DFT results

| compound | case | method | remark | core-level O 1s binding-energy shift (relative to its element's mean in the defect-free film) [eV] |
|---|---|---|---|---|
| melt-quenched amorphous InGaZnO4 (quench rate 270 K/ps) | O atom (neighbours Ga at 1.88 Å (which has 4 O), Ga at 1.89 Å (4 O), Ga at 2.01 Å (4 O); 2.16 Å from the defect) at an O vacancy holding one H (charge +1; as H on metal; the missing O was bonded to 2 In and 2 Ga; nearest metals Ga at 1.8 Å, In at 2.1 Å, Ga at 2.3 Å, In at 2.5 Å and In at 3.6 Å) | r²SCAN ΔSCF | not checked against measurements; a learned potential made the glass; without the cell's charged background, about 0.2 eV higher per unit of positive charge | 0.72 |